Calculated properties

Li18Cd11Sn9AsHS39 (space group P1)
functional: DFT-r2SCAN
net magnetization: 0.0 μB per atom

MgBe3Se4 (space group Amm2)
functional: r²SCAN+rVV10
B<sub>0</sub>: 70 GPa

CaY(BO<sub>3</sub>)(CO<sub>3</sub>) (space group P2/c)
functional: DFT-r2SCAN
B<sub>0</sub>: 94 GPa

Mg<sub>2</sub>ScSbO<sub>6</sub> (space group R-3)
functional: DFT-r2SCAN
shear modulus μ: 96 GPa
Young's modulus: 240 GPa

YNi4Zn (space group P-6m2)
functional: DFT-r2SCAN
mean atomic volume: 14 Å3/atom

Dy<sub>15</sub>AsO<sub>24</sub> (space group R3), (0001) surface plane
functional: DFT-r2SCAN
surface energy γ: 1.1 J/m2

La<sub>15</sub>ReO<sub>16</sub>Se<sub>4</sub>S<sub>8</sub> (space group Pmm2)
functional: DFT-r2SCAN
shear modulus μ: 35 GPa
Young's modulus: 91 GPa

NaReN<sub>2</sub> (space group P6<sub>3</sub>/mmc), (11-28) surface plane
functional: r²SCAN+rVV10
surface energy γ: 2.0 J/m2

Ba<sub>2</sub>ZnN<sub>2</sub> (space group I4/mmm)
functional: DFT-HSE06
calculated E<sub>gap</sub>: 1.3 eV

SrYS<sub>2</sub> (space group P4/nmm)
functional: r²SCAN+rVV10
net magnetization: 0.0 μB per atom

CsHf<sub>2</sub>Te<sub>3</sub>Se (space group P2<sub>1</sub>/m)
functional: DFT (LDA)
mean atomic volume: 33 Å3/atom

Ca<sub>2</sub>PbSnSi<sub>2</sub>O<sub>10</sub> (space group P2<sub>1</sub>), (010) surface plane
functional: DFT-r2SCAN
surface energy γ: 0.7 J/m2

ZnMoO4 (space group C2/m)
functional: DFT-r2SCAN
formation energy: -2.0 eV per atom
observed: ZnMoO4 (P-1): formation enthalpy -1139.7 kJ/mol

KNd<sub>2</sub>Co<sub>2</sub>Si<sub>2</sub> (space group I4/mmm)
functional: r²SCAN+rVV10
shear modulus μ: 18 GPa
Young's modulus: 43 GPa

BN (space group R3m)
functional: DFT-r2SCAN
formation energy: -1.3 eV per atom
observed: BN (phase not stated): formation enthalpy -254.4 kJ/mol, or -1.318 eV/atom (298 K)

IrSn<sub>2</sub>Sb (space group Cmce)
functional: DFT-r2SCAN
net magnetization: 0.0 μB per atom